Simulation summary

RhPdZnAl (P4mm) / PET-MAD-S 1.6 (machine-learned potential) (remark: without LO-TO splitting) / top optical phonon 330 cm-1
ScAsO4 (P2_1/c, no. 14) / r2SCAN / hole mass (harmonic mean over directions) 2.068 m_e / median energy of the optical transitions 9.046 eV